DFT results

Ag$_2$CoF$_6$ (space group P2$_1$/c, monoclinic) / r2SCAN+U / magnetic moment: 0.0 μB per atom
YMnAl$_4$ (space group Pmma, orthorhombic) / r2SCAN meta-GGA / magnetic moment: 0.3 μB per atom
Ca$_2$Co$_{17}$ (space group R-3m, rhombohedral) / r2SCAN meta-GGA / magnetic moment: 1.6 μB per atom
Sr4In3Si (space group Pmm2) / r2SCAN meta-GGA / magnetic moment: 0.0 μB per atom
NaMgNiAtO$_6$ (space group P312, trigonal) / r2SCAN+U / magnetic moment: 0.0 μB per atom
KCe(SO4)2 (space group P-1) / r2SCAN+U / magnetic moment: 0.1 μB per atom
Rb$_2$PaNpTe$_4$ (space group P2/m, monoclinic) / r2SCAN+rVV10 / magnetic moment: 0.8 μB per atom
LaMnC$_2$ (space group Amm2, orthorhombic) / r2SCAN meta-GGA / magnetic moment: 0.6 μB per atom
Tl$_2$SnVF$_6$ (space group Pmmn, orthorhombic) / r2SCAN+U / magnetic moment: 0.3 μB per atom
Cs$_3$CaF$_7$ (space group Cm, monoclinic) / r2SCAN meta-GGA / magnetic moment: 0.0 μB per atom
TaMo$_2$Cr (space group F-43m, cubic) / r2SCAN meta-GGA / magnetic moment: 0.1 μB per atom
CeRhPbH2 (space group P63/mmc) / r2SCAN meta-GGA / magnetic moment: 0.2 μB per atom
Co2Pt (space group Pnma) / r2SCAN meta-GGA / magnetic moment: 1.4 μB per atom
NaBa4Pu3O12 (space group C2/m) / r2SCAN+U / magnetic moment: 0.1 μB per atom
MgCu4Sn-type YMgNi$_4$ / r2SCAN meta-GGA / magnetic moment: 0.1 μB per atom
CeSBr$_3$ (space group C2/m, monoclinic) / r2SCAN+U / magnetic moment: 0.2 μB per atom